{"formula": "a-InGaZnO4", "case": "Zn atom (bonded to 4 O; 3.34 Å from the defect) at interstitial H (charge -1; as a hydroxyl; nearest metals Ga at 2.4 Å, Zn at 2.6 Å, In at 2.8 Å, Ga at 3.1 Å and Zn at 3.3 Å)", "xc": "LAK on r2SCAN geometries", "remark": "such values missed their lab check; a learned potential made the glass; metals trap two of the electrons, and in HSE06 such forms are almost never as stable as charge +1; includes a lasting rearrangement of the glass", "⁶⁷Zn NQCC (C_Q) [MHz]": -27.5}